Calculated properties

r²SCAN run on YCuAgAl (F-43m, cubic) finished: wavelength (dip in reflectance) = 630 nm, reflectance (dip in reflectance) = 47 %
r²SCAN+rVV10 run on BaSrPdCu (R3m) finished: wavelength (dip in reflectance) = 480 nm, reflectance (dip in reflectance) = 36 %
r²SCAN run on Rh3VS4 (P-43m, cubic) finished: wavelength (dip in reflectance) = 580 nm, reflectance (dip in reflectance) = 32 %
r²SCAN run on Sc5O7 (C2/m, monoclinic) finished: wavelength (dip in reflectance) = 580 nm, reflectance (dip in reflectance) = 5 %
r²SCAN run on Zr2FeCo (Fm-3m, cubic) finished: wavelength (dip in reflectance) = 390 nm, reflectance (dip in reflectance) = 48 %
r²SCAN run on Hf2Cu2Sn (Cmmm) finished: wavelength (dip in reflectance) = 710 nm, reflectance (dip in reflectance) = 49 %
r²SCAN run on CaNiCuGe2 (I-4m2, tetragonal) finished: wavelength (dip in reflectance) = 580 nm, reflectance (dip in reflectance) = 27 %
r²SCAN run on Ti2Sn (I4/mmm, tetragonal) finished: wavelength (dip in reflectance) = 390 nm, reflectance (dip in reflectance) = 45 %
r²SCAN run on MgZrPd2Ag2In2 (P-4m2, tetragonal) finished: wavelength (dip in reflectance) = 490 nm, reflectance (dip in reflectance) = 43 %
r²SCAN+rVV10 run on Ba2AgBi2 (C2/m) finished: wavelength (dip in reflectance) = 390 nm, reflectance (dip in reflectance) = 37 %
r²SCAN run on YRuGe2 (P21/m) finished: wavelength (dip in reflectance) = 410 nm, reflectance (dip in reflectance) = 40 %
r²SCAN+rVV10 run on K3Ga2As2 (Immm, orthorhombic) finished: wavelength (dip in reflectance) = 490 nm, reflectance (dip in reflectance) = 26 %
r²SCAN run on MgAg2Zn2 (C2/m, monoclinic) finished: wavelength (dip in reflectance) = 610 nm, reflectance (dip in reflectance) = 71 %
r²SCAN run on Cu3Si (P63/mmc, hexagonal) finished: wavelength (dip in reflectance) = 660 nm, reflectance (dip in reflectance) = 40 %
r²SCAN run on LuPd2Sn (Fm-3m) finished: wavelength (dip in reflectance) = 420 nm, reflectance (dip in reflectance) = 25 %
r²SCAN run on CeAuIn (P-62m, hexagonal) finished: wavelength (dip in reflectance) = 430 nm, reflectance (dip in reflectance) = 45 %